Simulation summary

## Mg3MoW2Rh6 (Cmmm)
r2SCAN+rVV10 results
remark: doubtful: it includes the strain energy of another functional's geometry
energy of mixing from MgWRh2 and MgMoRh2 in the P4/mmm structure: -1.738 meV/atom